In5Rh6Ca (space group Cmmm) by r2SCAN meta-GGA => elastic shear modulus 68.8 GPa, E-modulus 179 GPa, Poisson's ratio ν 0.30, mass density 10.1 g/cm3, bulk modulus −V(∂P/∂V) 150 GPa, universal elastic anisotropy index 0.18
Ag2CaSr2 (space group P4/mbm) by r2SCAN meta-GGA => elastic shear modulus 12.6 GPa, E-modulus 33.0 GPa, Poisson's ratio ν 0.31, mass density 4.36 g/cm3, bulk modulus −V(∂P/∂V) 28.3 GPa, universal elastic anisotropy index 0.68